## ZrO2 with the monoclinic P21/c crystal structure, clamped to the polar phase's (101) plane at -3% biaxial strain, in its own lowest orientation
r²SCAN results
remark: not checked against measurements; the monoclinic phase is strongly distorted
ΔE relative to the polar Pca2_1 film: -19.0 meV per formula unit